Simulation summary

compound, case, method, remark, result
CH3NH adsorbed on the Si-terminated (112) surface of tetragonal MoSi2, -, r2SCAN+rVV10//rev-vdW-DF2, the same calculation in rev-vdW-DF2 missed its lab check, "formation energy relative to CH4(g), NH3(g) and H2(g) -0.13 eV"
CCCC/Mo(110) adsorption system, -, RPBE//rev-vdW-DF2, the same calculation in rev-vdW-DF2 missed its lab check, ΔEf [CH4(g)/H2(g) reference] 5.38 eV
atomic H on O-precovered Rh(111) (11.9 O/nm²), A = 1.01 nm², RPBE//rev-vdW-DF2, the same calculation in rev-vdW-DF2 missed its lab check on clean surfaces, formation energy E_f with respect to gaseous H2 -0.04 eV; change in adsorption energy relative to the clean surface (positive = weaker binding) 0.33 eV
HfNCl2 adsorbed on HfN(100) exposing both Hf and N atoms, -, optB88-vdW//rev-vdW-DF2, the same calculation in rev-vdW-DF2 missed its lab check; the program warned about an electronic state, formation energy w.r.t. Hf(s) + HCl(g) + NH3(g) + H2(g) -5.85 eV